Calculations on the (001) surface plane of monoclinic As₁₇Nb₂₄S₁₀ (space group Cm) with PET-MAD, on structures that it relaxed and DFT didn't (remark: on the first side of (001), next to Nb) yield an activation energy for H₂* dissociation (ML potential energies and geometries) of 0.01 eV, a H₂ dissociation TS energy from a machine-learning potential on structures it optimized of -0.69 eV and a MLIP energy of adjacent coadsorbed H₂ fragments (MLIP-relaxed structures) of -1.22 eV. With PET-MAD, on structures that it relaxed and DFT didn't, we obtain for the (022̄1) surface plane of rhombohedral Co₄Ge₃Sb₆Se₃ (space group R3̄) (remark: on (02−21), next to Co) an activation energy for H₂* dissociation (ML potential energies and geometries) of 0.14 eV, a H₂ dissociation TS energy from a machine-learning potential on structures it optimized of -0.31 eV and a MLIP energy of adjacent coadsorbed H₂ fragments (MLIP-relaxed structures) of -0.33 eV. With PET-MAD, on structures that it relaxed and DFT didn't, we obtain for the (0001) surface plane of rhombohedral Cu₄Pd₂Pt (space group R3̄m) (remark: on (0001), next to Pd) an activation energy for H₂* dissociation (ML potential energies and geometries) of 0.08 eV, a H₂ dissociation TS energy from a machine-learning potential on structures it optimized of -0.01 eV and a MLIP energy of adjacent coadsorbed H₂ fragments (MLIP-relaxed structures) of -0.60 eV.